Calculated properties

monoclinic Mg₂Cd₅STe₆ (space group Cm, monoclinic), +2% uniaxial strain along [010] by MS-PBEl -> calculated minimum direct band gap 1.289 eV
Pb3O2Br2 (space group C2/m) by LDA -> calculated minimum direct band gap 1.373 eV
trigonal SrPbZn₂O₂S₂ (space group P3m1, trigonal), -1.2% uniaxial strain along [11-20] by GLLB-SC -> calculated minimum direct band gap 4.092 eV
rhombohedral In₂PbZrO₆ (space group R3, rhombohedral) by GW (G₀W₀@r2SCAN) -> calculated minimum direct band gap 4.284 eV, median ħω of optical transitions 8.269 eV
orthorhombic Si₁₃C (space group Imm2, orthorhombic) by r2SCAN (remark: doubtful: the gap is so narrow that the bands may be crossed or inverted) -> calculated minimum direct band gap 0.045 eV
orthorhombic Sc₆S₂OSe₆ (space group Imm2, orthorhombic) by HSE06 -> calculated minimum direct band gap 3.385 eV
tetragonal LaAgSbF (space group P4/nmm, tetragonal), -3% uniaxial strain along [001] by HSEsol (remark: doubtful: the gap is so narrow that the bands may be crossed or inverted) -> calculated minimum direct band gap 0.211 eV
In8AlGaAs10 (space group Cm) by HSE06 -> calculated minimum direct band gap 0.648 eV